{"formula": "F adatom defect on a suspended 1T-HfS2 monolayer", "xc": "hybrid DFT (HSE06)", "remark": "depends on the cell's size; the same atoms are lower as another defect; one charge is never the lowest in HSE06 (negative U); such values missed their lab check", "(1+/0) level relative to the valence band maximum [eV]": 0.61, "(1+/0) level's depth below the conduction band minimum [eV]": 1.58, "CTL (+1/0) w.r.t. vacuum [eV]": -6.45}
{"formula": "cobalt–ligand bond scission Co(CH3CH(CH2)NC(CH3)NCH(CH3)CH3)* → Co* + CH3CH(CH2)NC(CH3)NCH(CH3)CH3* on Al/Co-terminated CoAl(110)", "xc": "harmonic transition-state theory on RPBE//rev-vdW-DF2", "remark": "may include the slab's own magnetism; the program warned about an electronic state; the barrier may be far too high, as the path may not begin at the reactant's lowest pose; DFT didn't follow the whole path", "log10 of the backward rate constant in site⁻¹ s⁻¹ at 300 °C and unit coverages": 5.6}
{"formula": "amorphous HfO2 surface with an OH density of 6.7 nm⁻²", "case": "MoCl5 adsorbed on a full inhibitor layer of butylphosphonic acid (bound by BuPO3H2 + OH* → PC4H10O3* + H2O; 3.3 per nm²), less one molecule per cell,, 1.19 nm² cell", "xc": "transition-state theory on r²SCAN+rVV10", "remark": "not checked against measurements; one patch of a glass that a learned potential made; with estimated vibrations", "activation energy of non-dissociative desorption at 400 °C (Arrhenius) [eV]": 1.37, "log10 of the pre-exponential for desorption of the adsorbed molecule without reaction, in s⁻¹, at 400 °C": 19.1, "base-10 logarithm of the rate constant for desorption of the intact molecule in s⁻¹ at 250 °C": 5.8, "base-10 logarithm of the rate constant for desorption of the intact molecule in s⁻¹ at 400 °C": 8.8, "base-10 logarithm of the rate constant for desorption of the intact molecule in s⁻¹ at 550 °C": 10.6}
{"formula": "amorphous 1:1:2 indium-gallium-zinc oxide", "case": "O atom (bonded to 1 In, 1 Ga and 2 Zn; 3.29 Å from the defect) at interstitial H (charge +1; as a hydroxyl; nearest metals Zn at 2.2 Å, Zn at 2.5 Å, In at 2.6 Å, In at 2.8 Å and In at 2.8 Å)", "xc": "DFT (r2SCAN)", "remark": "such values missed their lab check; a learned potential made the glass", "¹⁷O C_Q [MHz]": 3.33, "ηQ": 0.48}